Simulation summary

When Al₂NP in P3m1 is calculated with MACE-MPA-0 (machine-learned potential), the volume is 15.2 A^3/atom.